P (C2/m); r2SCAN+rVV10; elastic shear modulus 4 GPa; modulus of elasticity 10 GPa; vs measured: P (plastic crystal phase): shear modulus = 1.8 GPa; P (white, I-43m): Young's modulus = 4.61 GPa
Ca₃SbP (Pm3̄m); r2SCAN+rVV10; elastic shear modulus 31 GPa; modulus of elasticity 76 GPa
LiMgN (Pnma); r2SCAN+rVV10; elastic shear modulus 87 GPa; modulus of elasticity 205 GPa
In₂GeSe (I4̄2d); r2SCAN+rVV10; elastic shear modulus 22 GPa; modulus of elasticity 57 GPa
Ga₅AuTi₆ (Immm); r2SCAN; elastic shear modulus 72 GPa; modulus of elasticity 182 GPa
MnPd3Cu4 (Immm); r2SCAN; elastic shear modulus 58 GPa; modulus of elasticity 154 GPa
Fe₂Pr₂Si₂C (C2/m); r2SCAN; elastic shear modulus 60 GPa; modulus of elasticity 146 GPa
Ge₃As₂P (C2/m); r2SCAN+rVV10; elastic shear modulus 26 GPa; modulus of elasticity 62 GPa
Mo₁₄La₃O₃₀ (P1); r2SCAN+U; elastic shear modulus 55 GPa; modulus of elasticity 144 GPa
PdInSb (F-43m); r2SCAN+rVV10; elastic shear modulus 23 GPa; modulus of elasticity 64 GPa
Ga₃CoTm (Pnma); r2SCAN; elastic shear modulus 53 GPa; modulus of elasticity 135 GPa
MoTi₃C₄ (R3̄m); r2SCAN; elastic shear modulus 209 GPa; modulus of elasticity 504 GPa
Co₃FeGe (R3̄m); r2SCAN; elastic shear modulus 97 GPa; modulus of elasticity 252 GPa
Al₄CdAs₄S (Cm); r2SCAN+rVV10; elastic shear modulus 38 GPa; modulus of elasticity 97 GPa
Zr₃N (R3̄c); r2SCAN; elastic shear modulus 69 GPa; modulus of elasticity 178 GPa
Mg₂GeSiP₄ (I4̄); r2SCAN; elastic shear modulus 36 GPa; modulus of elasticity 94 GPa
BiAgPd₂ (Fm3̄m); r2SCAN+rVV10; elastic shear modulus 26 GPa; modulus of elasticity 73 GPa
TiNbB2 (Amm2); r2SCAN; elastic shear modulus 198.2 GPa; modulus of elasticity 468 GPa
ScAgSe₂ (P2₁2₁2₁); r2SCAN; elastic shear modulus 25 GPa; modulus of elasticity 66 GPa
monoclinic LiYO2 (P21/c); r2SCAN; elastic shear modulus 50 GPa; modulus of elasticity 132 GPa
ilmenite CdTiO3 (R-3); r2SCAN; elastic shear modulus 57 GPa; modulus of elasticity 153 GPa; vs measured: CdTiO3 (perovskite, Pnma): shear modulus = 98 GPa (isotropic aggregate)
ε-Ti₂N (P4₂/mnm); r2SCAN; elastic shear modulus 123 GPa; modulus of elasticity 310 GPa
Be₂BaN₂ (I4/mcm); r2SCAN; elastic shear modulus 64 GPa; modulus of elasticity 159 GPa
Mn6CoRu (P4/mmm); r2SCAN; elastic shear modulus 73 GPa; modulus of elasticity 180 GPa